First-principles data

Compound	Space group	Method	abs. cross section per particle volume (small sphere in water, 400–700 nm) [μm²/μm³]	abs. cross section per particle volume (small sphere in water, 700–1350 nm) [μm²/μm³]
Ag2PSe4	Cmcm	r²SCAN	5.6	13